DFT results

| compound | symmetry | system | theory | D(E) averaged from about 0.4 eV below to about 0.4 eV above E_F [states/eV per atom] |
|---|---|---|---|---|
| MoWNb2S8 | Pmm2, no. 25 | Bi_Nb center (site 1 of 2), dopant: Bi, 12.5% | rev-vdW-DF2 | 0.412 |
| WN | P63mc, no. 186 | (10-10) surface plane, 7.5 Å thick film | GGA-PBE | 0.574 |
| hcp Pd | - | (10-10) surface plane, 11.8 Å thick film | GGA-PBEsol | 1.740 |
| Ta3Nb2C5 | C2/m | Hf substituting for Ta (site 2 of 2), 11.1% Hf | GGA-PBEsol | 0.328 |
| AlB2-type HfB2 | P6/mmm | neutral B vacancy, 24-atom cell | GGA-PBEsol | 0.240 |
| NbZr3N4 | Cmmm, no. 65 | F_N center (next to 1 Nb and 5 Zr), 1 in every 16 substituted | GGA-PBEsol | 0.366 |
| C15 CaAl2 | Fd-3m | neutral Al-on-Ca antisite, 24-atom cell | r²SCAN | 0.468 |
| Co2NiSi6 | P-3m1, no. 164 | - | rSCAN | 0.236 |
| NiCo3Si8 | Cmmm, no. 65 | neutral O_i center, 24 atoms/cell | GGA-PBEsol | 0.230 |
| Ti2Y2GeSi | P4mm, no. 99 | Ga_Ge center, 1 in every 4 substituted | DFT-LDA | 1.107 |
| TaN | P-3m1 | neutral O interstitial, 36-atom cell | GGA-PBEsol | 0.285 |
| W2MoC3 | P-6m2 | P substituting for C (next to 6 W), 1 in 12 | r²SCAN | 0.154 |
| alpha-SnO | P4/nmm, no. 129 | F_O center, 1 in every 16 substituted | r²SCAN+D3(BJ) | 0.066 |
| Pd3PtNi2Si3 | Amm2, no. 38 | - | GGA-PBE | 0.258 |
| Ni4TiAs2 | P42/mnm, no. 136 | - | LAK | 0.752 |
| Ga2CuSiN4 | P-6m2, no. 187 | Sb_Si center, 1 in every 4 substituted | GGA-PBEsol | 0.102 |